Computed values

| crystal | symmetry | functional | computed E_opt (lowest bright exciton, QP gap from G0W0) [eV] |
|---|---|---|---|
| HgMg7O18Ta4 | P3, #143 | the Bethe-Salpeter equation (on r²SCAN's bands, from G0W0's gap) | 4.23 |
| B2F4H4Na2 | C2, #5 | the Bethe-Salpeter equation (on r²SCAN's bands, from G0W0's gap) | 8.88 |
| Na4O5W | P-1, #2 | the Bethe-Salpeter equation (on r²SCAN's bands, from G0W0's gap) | 4.32 |
| HLiO | P4/nmm, #129 | the Bethe-Salpeter equation (on r²SCAN's bands, from G0W0's gap) | 6.74 |